Simulation summary

a-InGaZnO (In:Ga:Zn = 1:1:4), O atom (neighbours Ga at 1.92 Å (which has 4 O), Ga at 1.98 Å (4 O), Zn at 2.06 Å (4 O), Zn at 2.09 Å (4 O); 1.46 Å from the defect) at an O vacancy (charge +2; the missing O was bonded to 1 In, 1 Ga and 2 Zn; nearest metals Zn at 1.7 Å, Zn at 2.1 Å, Ga at 2.3 Å, In at 2.7 Å and Zn at 3.1 Å)
functional: LAK with a full core hole on r2SCAN geometries
remark: such values missed their lab check; a learned potential made the glass
change in oxygen K-edge X-ray absorption onset energy from that of the same atom without the defect: 0.43 eV
ΔE_centroid (O K-edge XAS, relative to the same atom without the defect): -0.67 eV

a free-standing (111) film of 5 cation layers cut from polar orthorhombic (Pca21) ZrO2, polar axis c, with 3 NH3 taken up on each face per 46 Å² cell
functional: r2SCAN+rVV10
remark: not checked against measurements
normalised mid-film polar displacement δ/δ_bulk along the bulk displacement direction: 80 %
modulus of the in-plane polar displacement u_IP (cations relative to anions, slab centre): 0.231 angstrom
cation off-centering with respect to the anion sublattice in the middle of the film, toward the positive face: 0.074 angstrom

bare Cu(111) versus methylated amorphous SiO2 (a model of SiOCH), with 2.8 Si-CH3 and 1.4 OH per nm², initial uptake of bis(ethylcyclopentadienyl)ruthenium after the inhibitor 2,2,6,6-tetramethyl-3,5-heptanedione (enol) (100 Pa; a layer with a one-molecule gap in each cell wherever it stays), precursor pressure of 10 Pa
functional: transition-state theory on optB88-vdW//r2SCAN+rVV10 (no better than guessing on published processes)
remark: r2SCAN+rVV10 missed its lab check on sticking probabilities; first steps on ideal surfaces, not a film's selectivity; one patch of a glass that a learned potential made; the limits are for a further step that takes 1 s or no time; the slab may have a lower form; this approach missed its lab check on selectivity; uptake on Cu(111) may be too high; uptake on SiOCH may be too high
lower bound on log10(r_uptake on Cu(111) / r_uptake on SiOCH) at 150 °C: 6.7
lower bound on log10(r_uptake on Cu(111) / r_uptake on SiOCH) at 350 °C: 7.6
upper limit of log10 of the uptake rate on Cu(111) over that on SiOCH at 150 °C: 18.1
upper limit of log10 of the uptake rate on Cu(111) over that on SiOCH at 350 °C: 10.4

the reaction N2H4* → NH2NH* + H* on Ir(111) precovered with 1.2 (MeCp) per nm², 1.61 nm² cell
functional: optB88-vdW//rev-vdW-DF2
remark: the same calculation in rev-vdW-DF2 missed its lab check on clean surfaces' barriers; the clean surface's cell may differ in width
difference in gas-referenced transition-state energy between the covered and clean surfaces (covered − clean): 0.31 eV